crystal	space group	system	functional	remark	result
polar o-ZrO₂ co-doped on the cation sublattice with Y (12.5%) and Nb (12.5%)	-	no applied stress, one SQS realization with cell contents Zr₂₄Y₄Nb₄O₆₄	DFT-PBEsol	-	⟨ε^S⟩, static relative permittivity 28.8; clamped static relative permittivity along a (long axis) 24.2; b-axis static k value at fixed strain 31.6; polar-axis (c) static dielectric constant, strain-clamped 30.6
O vacancy close to the interface of a HfO₂/SiO₂ gate stack on Si₀.₇₅Ge₀.₂₅(001) biaxially strained to match Si	-	0.3 Å into the Si0.75Ge0.25 from interface 1, the upper (001) face of Si0.75Ge0.25 against SiO2, total charge +1, reaction: Si-H-Si → Si-Si + H on a nearby anion	DFT-r2SCAN	one path at one site in one model; the products have a lower arrangement; not checked against measurements	ETS − EFS 1.33 eV; reaction energy (negative = exothermic) 0.90 eV
isolated neutral Ne–Al atom pair	-	lowest-lying state found, measured from the free-atom dissociation limit	scalar-relativistic ωB97M-V	not checked against measurements; the basis may hold a barely bound electron too tightly	V(r = 0.125 Å) 6874.6 eV
reaction OH* → H* + O* on Al-terminated RuAl(100) precovered with 20.5 O per nm²	-	surface cell area 1.07 nm²	RPBE//rev-vdW-DF2	the surface itself rearranges; the layer rearranges into a higher form than its reference, and a lower one may exist; an adsorbed state may be short-lived; the layer has a lower arrangement that the search missed; the barrier may be too high, as the path starts above the reactants' lowest state; the saddle has no imaginary mode on a rigid slab; may include a further rebuilding of the surface	activation energy from the adsorbed reactant 2.76 eV
Al	Fm-3m	jump of one solute Zn atom into a neighboring Al vacancy, 2.83 Å jump with fractional vector 0, 0.5, 0.5	PBEsol + a wind-force scattering model	the same calculation in r2SCAN missed its lab check	electromigration wind-force coefficient K, Z*_wind × ρ, with j parallel to the jump vector (negative = force in the direction of electron flow) -73 μΩ cm
outward hopping of B atoms at the NiAl(110) surface with Al/Ni termination	-	1.4 B/nm², subsurface (≤ 2.15 Å deep) → surface, most stable site of each	r2SCAN+rVV10 on rescaled rev-vdW-DF2 geometries	not checked against measurements	Ea (overall, without ZPE) 0.13 eV
SiO₂(101) (α-cristobalite, single SiOH: 4.9 nm⁻²)	-	surface O atom (bonded to Si, and to Hf of the adsorbate; 0.3 Å below the adsorbate-free surface's top heavy atom) beside the adsorbed product of the step O-HfI3* + NH3 → O-HfI2(NH2)* + HI (earlier: HfI4 binds at O-H and loses I as HI), θ = 0.61 nm⁻²	PBEsol ΔSCF on r2SCAN+rVV10 geometries	its lab check passed, but had no case like this; the product may have lower forms	O 1s XPS binding energy referred to the vacuum level of the surface before adsorption and calibrated to a single measured peak 537.11 eV; oxygen 1s core-electron binding energy shift (ΔCEBE) from the same level in the substrate -0.83 eV
Rh(111) with Mg in a quarter of its top layer	-	-	DFT-PBEsol	the added element's arrangement is assumed	E_vac − EF 4.7 eV
gaseous Cu(nacnac)(NH3)⁺	-	cation of: ammine(N,N'-dimethyl-2,4-pentanediiminato)copper	ωB97M-V//ωB97X-D3(BJ)	-	multiplicity of the electronic ground state 2
Cu	Fm-3m, cubic	freestanding 0.62-nm-thick (111)-oriented thin film, 3 layers of atoms, upper face decorated with ordered oxygen adatoms (9 nm⁻²), J ∥ [10-1], T = 300 K	RPBE on rescaled r2SCAN geometries	not checked against measurements; functionals differ widely on its moments	ballistic electrical conductance per unit transverse length 5.58 G₀/nm; ballistic conductance per unit cross-sectional area 0.680 ×10¹⁵ S/m²; bulk-normalized ballistic conductance per area 0.608; σ/σ_bulk in the constant relaxation time approximation with τ = τ_bulk 0.305; ratio of majority-spin to total ballistic conductance 50 %; ballistic conductance relative to the clean film along the same crystal direction 0.561
amorphous Ga-Zn-O with Ga:Zn = 1:1	-	Ga atom (bonded to 4 O; 3.16 Å from the defect) at an O vacancy (charge +2; the missing O was bonded to 2 Ga and 1 Zn; nearest metals Ga at 1.9 Å, Ga at 2.0 Å, Zn at 2.2 Å, Zn at 3.1 Å and Ga at 3.2 Å)	LAK on r2SCAN geometries	such values missed their lab check; a learned potential made the glass	⁷¹Ga NMR quadrupolar coupling parameter C_Q -14.1 MHz
interstitial H near the a-SiO₂/a-InGaZnO₄ interface (model 2)	-	d = 4.0 Å from interface 2 into a-SiO₂, bonding: 1 O (q = +1), 1 Si (q = -1), EF = VBM of a-InGaZnO₄, reference: molecular H₂	HISS	one site in one model; not checked against measurements	formation energy of the 0 charge state 2.29 eV; formation energy of the -1 charge state 5.42 eV
transition state in the aqueous cleavage of the Ge-H bond of GeH(SiH3)2-H (a cluster model of SiGe) by water	-	3 further explicit waters, in pure water, direct path with no adduct; at this point: Ge-O forms, Ge-H breaks and 4 H transfers	B3LYP-D4/C-PCM	-	length of the Ge–H bond to the leaving group 1.812 angstrom; magnitude of the imaginary vibrational frequency 259 cm-1; interatomic distance r(Ge-O) for the developing bond 2.097 angstrom; angle between the forming bond and the leaving-group bond 172 degrees
gaseous Ta(tBu-amd)2(NtBu)Br	-	from the crystal with space group P21/c, 4 formula units per primitive cell, an ordered model of a disordered crystal	rev-vdW-DF2	-	permanent dipole moment 4.80 D; average tantalum–bromine bond length 2.558 angstrom; average tantalum–nitrogen bond length 2.146 angstrom
alpha-GaN	-	Niᵢ, charge +2, spin 1, about C3v symmetry, nucleus: Ga with 4 N at 1.84 to 2.06 Å and 1 Ni at 2.29 Å, 2.29 Å from the atom with the most spin, mean of 3 alike	DFT-HSE06	the isotropic part lacks core polarization	gallium-69 contact hyperfine constant -18.7 MHz; ⁶⁹Ga anisotropic hyperfine parameter b (A∥ = a + 2b) 0.68 MHz
gas-phase reaction In(tBu)3 → InH(tBu)2 + Me2C=CH2	-	-	transition-state theory on PBE0-D3(BJ)	not checked against measurements	log10 k_uni (s⁻¹) in the high-pressure limit at 200 °C -3.5; log10 k_uni (s⁻¹) in the high-pressure limit at 300 °C -0.6; log10 k_uni (s⁻¹) in the high-pressure limit at 400 °C 1.5
reaction [Al(N(CH3)2)3]2(g) + Cu(P(CH3)3)Cp(g) → CuAl(s) + AlCp(g) + P(CH3)3(g) + 6 CH3NCH2(g) + 3 H2(g)	-	-	ωB97M(2) with measured sublimation enthalpies and rev-vdW-DF2's formation energy of the solid	the same calculation in ωB97M-V missed its lab check	ΔH(298 K) of reaction 10.90 eV
(111) generalized stacking fault at the midpoint of the 1/6[11-2] shear in an fcc Cu₀.₂₅Pd₀.₇₅ random solid solution	-	solute atoms not allowed to segregate	DFT-r2SCAN	not checked against measurements	gamma-surface energy (GSFE) 202 mJ/m²
wurtzite AlN with Yb on 33.3% of the cation sites	-	stress-free, one quasi-random Al32Yb16N48 cell	DFT-r2SCAN	not checked against measurements	lattice parameter a 3.327 angstrom; cell length c 5.136 angstrom
O-deficient, La-doped monoclinic Hf₀.₅Zr₀.₅O₂ (P21/c), 6.25% of cation sites holding La and 1.56% of O sites empty for charge neutrality	-	coherent with the (001) plane of the polar phase at +3% biaxial strain, in its own most stable orientation, one SQS supercell (Hf₁₅Zr₁₅La₂O₆₃)	r2SCAN+rVV10	-	effective CN of La 6.1; mean bond distance of La to its bonded neighbours 2.361 angstrom; effective CN of Hf 6.5; mean bond distance of Hf to its bonded neighbours 2.131 angstrom; effective CN of Zr 6.5; mean bond distance of Zr to its bonded neighbours 2.143 angstrom
the reaction CH3CH2C(O)CHCHCHCH* + O* → CH3CH2C(O)CCHCHCH* + OH* on Co(0001)	-	-	r2SCAN+rVV10//rev-vdW-DF2	not checked against measurements	ΔE_rxn (species adsorbed separately) -0.06 eV
V,N-codoped polar orthorhombic Hf₀.₅Zr₀.₅O₂ (Pca2₁) with V on 6.25% of cation sites and N on 3.12% of anion sites	-	no applied stress, one SQS realization with cell contents Hf₁₅Zr₁₅V₂O₆₂N₂	r2SCAN+rVV10	not checked against measurements	Hill bulk modulus, BH 192 GPa; G_VRH 104 GPa
non-crystalline Al₂O₃ layer over a non-crystalline InGaZnO₄ underlayer	-	O atom (bonded to 1 Al at 1.75 Å, 1 Zn at 1.93 Å and 1 In at 2.05 Å; 0.2 Å into the amorphous InGaZnO4 from the interface) in a stack	PBEsol ΔSCF on HSE06 geometries	atoms' shifts narrowly missed their lab check; one small model of the interface	O 1s chemical shift from the average binding energy in the bulk-like region of the amorphous InGaZnO₄ 0.72 eV; initial-state (IS) term of the O 1s core-level shift (CLS) with the mean line inside the amorphous InGaZnO₄ taken as zero 0.05 eV; electronic relaxation contribution to the O 1s BE shift from the average over interior oxygen atoms of the amorphous InGaZnO₄ 0.67 eV
CoSi2	Fm-3m	slip by [100] on (001), between atomic planes 1.29 Å apart, under 3% compressive strain along the plane's normal, counting the work against that constant stress	DFT-r2SCAN	not checked against measurements	γ_usf with in-plane atomic positions held fixed and relaxation along the plane normal 2398 mJ/m²; position of the unstable stacking fault as a fraction of the slip vector (normal relaxation only) 0.25; peak restoring shear stress from the GSFE curve, normal-only relaxation 27.63 GPa